DFT results

| Compound | System | Functional | Remark | Core-level Sn 3d5/2 binding-energy shift (relative to Sn bonded to 3 N and C in gaseous Sn(tBu)(NMe2)3) [eV] |
|---|---|---|---|---|
| α-cristobalite SiO2 (101) with silanol number αOH = 4.9 nm⁻² (single silanols) | Sn atom (in C8H21N2Sn; bonded to 2 N and C, and to O of the surface) of the adsorbed product of the step O-H* + Sn(tBu)(NMe2)3 → O-Sn(tBu)(NMe2)2* + HNMe2, adsorbate coverage of 0.61 per nm² | HSE06 ΔSCF on r2SCAN+rVV10 geometries | not checked against measurements; the product may have lower forms | 1.28 |